* Mo2C in Pbcn, S(i) diffusion, at rest S takes a site of C and pushes that atom out, at the highest saddle for diffusion within the (010) plane, S next to 6 Mo and 2 C, host C displaced off the lattice sites: DFT (r2SCAN) minimum S-Mo distance 2.24 Å, minimum S-C distance 2.73 Å, S distance to the closest unrelaxed Mo site (occupied sites only) 1.89 Å, distance from S to the nearest C vacancy 2.0 Å
* Mo in Im-3m, Cu-S complex formed by replacing two Mo atoms with one Cu and one S, 108-site supercell, 4.59 Å apart, on lattice sites 4.46 Å apart, sharing 2 host neighbours: DFT (r2SCAN) minimum S-Mo distance 2.60 Å, displacement of S from the ideal lattice site 0.15 Å